Computed values

PBEsol on HSE06 geometries gives O_i-Si_In in bixbyite indium oxide (charge 0, spin 1/2, on the In site with 6 O at a mean 2.19 Å, about C1 symmetry, nucleus: In with 7 O at 2.09 to 2.47 Å, 2.09 Å from the atom with the most spin) (remark: this charge is never the stable one) a quadrupole coupling eQVzz/h of ¹¹⁵In of 209 MHz and a net spin on the atom (in its Voronoi cell) of -0.004 electrons.